Computed values

transition-state theory with Eckart tunneling on ωB97M-V//ωB97X-D3(BJ) run on exchange reaction InF3(g) + SiH(CH3)3(g) → InHF2(g) + SiF(CH3)3(g) (remark: not checked against measurements; overstated, as the saddle lies below the reactants) finished: log10 of the reaction probability per collision (100 °C, high-pressure limit) = -1.2, log10 of the reaction probability per collision (200 °C, high-pressure limit) = -2.0, log10 of the reaction probability per collision (300 °C, high-pressure limit) = -2.5, log10 of the reaction probability per collision (400 °C, high-pressure limit) = -2.9
transition-state theory with Eckart tunneling on ωB97M-V//ωB97X-D3(BJ) run on gas-phase reaction Pt(CH3O)2F4 + CH3OH → Pt(CH3O)3F3 + HF (remark: this method missed its lab check on rates; strong spin-orbit coupling is left out) finished: log10 of the reaction probability per collision (100 °C, high-pressure limit) = -11.4, log10 of the reaction probability per collision (200 °C, high-pressure limit) = -9.9, log10 of the reaction probability per collision (300 °C, high-pressure limit) = -9.0, log10 of the reaction probability per collision (400 °C, high-pressure limit) = -8.2